Simulation summary

Task: estimate the r²SCAN result for a single O atom inserted into amorphous ZrB₂ (single model, transition state limiting the easiest long-range path, neighbours B (1.43 Å), Zr (2.06 Å), Zr (2.08 Å), ZPE not included) (remark: not checked against measurements; for H in metallic glasses such barriers are mostly above the measured ones; a learned potential made the glass).
Answer: energy barrier to permeation per permeating atom measured from gas-phase O₂ (S = 1) -1.70 eV and diffusion activation energy ED 2.71 eV

Q: What does PBEsol on rescaled r²SCAN geometries give for a single N atom inserted into amorphous Ru₇₀Ta₃₀ (in one cell, at the highest saddle of the easiest endless path, with nearby atoms Ru 1.97, Ru 2.00, Ru 2.01, Ru 2.09, Ta 2.13, Ta 2.59 Å away, without zero-point energy) (remark: not checked against measurements; for H in metallic glasses such barriers are mostly above the measured ones; a learned potential made the glass)?
A: The activation energy for permeation per atom relative to N₂ gas is 0.51 eV.

Task: estimate the r²SCAN result for a single Ar atom inserted into amorphous TaN (mean over sampled cells, zero-point vibrations neglected) (remark: not checked against measurements; a saddle's energy may be too low, if the glass itself settled; leaves out a cell with no converged saddle; for H in metallic glasses such barriers are mostly above the measured ones; a learned potential made the glass).
Answer: activation energy for argon permeation per atom, relative to the gas 8.68 eV and diffusion activation energy ED 5.34 eV

Task: estimate the r²SCAN result for a single Cl atom inserted into amorphous W₂N (mean over sampled cells, zero-point vibrations neglected) (remark: not checked against measurements; a cell of the glass isn't fully settled; the settled glass's own saddles weren't calculated, which makes the barrier unsure; an unconverged hop may be higher; the glass itself settled at a saddle, which makes this unsure; leaves out a cell with no converged saddle; for H in metallic glasses such barriers are mostly above the measured ones; a learned potential made the glass).
Answer: activation energy for permeation per atom relative to Cl₂ gas 4.01 eV

Q: What does r²SCAN give for a single B atom inserted into amorphous Ru₅₀Ta₅₀ (in one cell, at the highest saddle of the easiest endless path, with nearby atoms Ru 2.02, Ru 2.09, Ta 2.24, Ta 2.26, Ta 2.28, Ta 2.74, Ta 2.84 Å away, without zero-point energy) (remark: not checked against measurements; a learned potential made the glass)?
A: The activation energy for B permeation per atom, with respect to α-rhombohedral B is 0.39 eV and the diffusion activation energy ED is 1.71 eV.

Task: estimate the RPBE on rescaled r²SCAN geometries result for a single C atom inserted into amorphous Ti₄₂C₁₇N₄₁ (one cell, highest-energy saddle of the lowest-barrier percolating path, nearby atoms: C 1.36 Å, Ti 2.00 Å, Ti 2.01 Å, Ti 2.22 Å, ZPE omitted) (remark: not checked against measurements; the glass itself settled at a saddle, which makes this unsure; an unconverged hop may be higher; exchange with the host's own atoms wasn't searched, and may be easier; for H in metallic glasses such barriers are mostly above the measured ones; a learned potential made the glass).
Answer: activation energy for carbon permeation per atom, relative to diamond 3.18 eV

Q: What does RPBE on rescaled r²SCAN geometries give for a single H atom inserted into amorphous Ru₇₂B₂₈ (mean over sampled cells, zero-point vibrations neglected) (remark: the same calculation in r2SCAN missed its lab check on diffusion barriers; for H in metallic glasses such barriers are mostly above the measured ones; a learned potential made the glass)?
A: The activation energy for permeation per atom relative to H₂ gas is 0.79 eV and the diffusion activation energy ED is 0.63 eV.

Task: estimate the r²SCAN result for a single Cl atom inserted into amorphous Ru₇₀Ta₃₀ (in one cell, at the highest saddle of the easiest endless path, with nearby atoms Ru 2.22, Ta 2.30, Ta 2.42, Ru 2.44, Ru 2.61, Ta 2.77, Ta 2.79 Å away, without zero-point energy) (remark: not checked against measurements; for H in metallic glasses such barriers are mostly above the measured ones; a learned potential made the glass).
Answer: activation energy for permeation per atom relative to Cl₂ gas 3.13 eV

Task: estimate the r²SCAN result for a single H atom inserted into amorphous Ta₄N (single cell, highest saddle point on the lowest-barrier percolation path, Ta neighbors at 1.89, 1.90 and 1.92 Å, no ZPE correction) (remark: not checked against measurements; for H in metallic glasses such barriers are mostly above the measured ones; a learned potential made the glass).
Answer: activation energy for permeation per atom relative to H₂ gas 0.12 eV and diffusion activation energy ED 0.60 eV

Task: estimate the r²SCAN result for a single N atom inserted into amorphous W₃₆Si₁₄N₅₀ (single cell, highest saddle along the lowest-barrier percolating path, neighbours W at 1.86, 1.99, 2.10, 2.23 Å, no ZPE) (remark: not checked against measurements; one hop may have a higher saddle; exchange with the host's own atoms wasn't searched, and may be easier; for H in metallic glasses such barriers are mostly above the measured ones; a learned potential made the glass).
Answer: activation energy for permeation per atom relative to N₂ gas 1.54 eV and diffusion activation energy ED 3.00 eV

Task: estimate the PBEsol on rescaled r²SCAN geometries result for an extra Ar atom in amorphous Ta36Si14N50 (in one cell, at the highest saddle of the easiest endless path, with nearby atoms N 2.45, N 2.46, Ta 2.52, N 2.54, N 2.56, Ta 2.58, Ta 2.64, Ta 3.09 Å away, without zero-point energy) (remark: not checked against measurements; the chain of hops may not join up in DFT; for H in metallic glasses such barriers are mostly above the measured ones; a learned potential made the glass).
Answer: activation energy for argon permeation per atom, relative to the gas 7.49 eV

Q: What does r²SCAN give for a single C atom inserted into amorphous W₃₆Si₁₄N₅₀ (one cell, highest-energy saddle of the lowest-barrier percolating path, nearby atoms: N 1.96 Å, W 1.97 Å, W 2.09 Å, W 2.13 Å, ZPE omitted) (remark: not checked against measurements; a cell of the glass isn't fully settled; the settled glass's own saddles weren't calculated, which makes the barrier unsure; for H in metallic glasses such barriers are mostly above the measured ones; a learned potential made the glass)?
A: The activation energy for carbon permeation per atom, relative to diamond is 3.61 eV.

Q: What does PBEsol on rescaled r²SCAN geometries give for a single C atom inserted into amorphous Ru₈₀P₂₀ (in one cell, at the highest saddle of the easiest endless path, with nearby atoms Ru 1.87, Ru 1.91, Ru 2.09, Ru 2.16, Ru 2.26, Ru 2.36 Å away, without zero-point energy) (remark: not checked against measurements; for H in metallic glasses such barriers are mostly above the measured ones; a learned potential made the glass)?
A: The activation energy for carbon permeation per atom, relative to diamond is 1.80 eV and the diffusion activation energy ED is 1.53 eV.

Task: estimate the PBEsol on rescaled r²SCAN geometries result for a single F atom inserted into amorphous W₂C (in one cell, at the highest saddle of the easiest endless path, with nearby atoms W 2.13, W 2.18, W 2.24, C 2.26, C 2.40, W 2.48, W 2.65, W 2.72 Å away, without zero-point energy) (remark: not checked against measurements; for H in metallic glasses such barriers are mostly above the measured ones; a learned potential made the glass).
Answer: activation energy for permeation per atom relative to F₂ gas 0.78 eV

Q: What does RPBE on rescaled r²SCAN geometries give for a single C atom inserted into amorphous Ru₇₀Ta₃₀ (in one cell, at the highest saddle of the easiest endless path, with nearby atoms Ru 1.98, Ru 1.98, Ru 2.04, Ru 2.09, Ta 2.21, Ta 2.55 Å away, without zero-point energy) (remark: not checked against measurements; for H in metallic glasses such barriers are mostly above the measured ones; a learned potential made the glass)?
A: The activation energy for carbon permeation per atom, relative to diamond is 0.87 eV and the diffusion activation energy ED is 1.22 eV.